1. SnGeSSe3, sheet: PBEsol+D3 (remark: doubtful: it includes the strain energy of another functional's geometry) mixing enthalpy ΔH$_{mix}$ with respect to Sn$_2$SSe$_3$ and Ge$_2$SSe$_3$ in the same 2D structure 13.18 meV atom⁻¹